HfZrAsP (space group P-3m1) by r2SCAN+SOC → density of states within about 0.2 eV of the Fermi energy 0.250 states/eV per atom